Task: estimate the transition-state theory on r2SCAN+rVV10 (no better than guessing on published processes) result for the initial uptake of Mo(CO)6 with no inhibitor on bare Mo(110) versus bare amorphous HfO2 (precursor at 10 Pa) (remark: this method missed its lab check on sticking probabilities; first steps on ideal surfaces, not a film's selectivity; one patch of a glass that a learned potential made; the limits are for a further step that takes 1 s or no time; this approach missed its lab check on selectivity; uptake on Mo(110) may be too high).
Answer: lower limit of log10 of the uptake rate on Mo(110) over that on bare HfO2 (150 °C) 0.0, lower limit of log10 of the uptake rate on Mo(110) over that on bare HfO2 (250 °C) 0.1, lower limit of log10 of the uptake rate on Mo(110) over that on bare HfO2 (350 °C) 0.3, upper limit of log10 of the uptake rate on Mo(110) over that on bare HfO2 (150 °C) 3.0, upper limit of log10 of the uptake rate on Mo(110) over that on bare HfO2 (250 °C) 3.4 and upper limit of log10 of the uptake rate on Mo(110) over that on bare HfO2 (350 °C) 3.6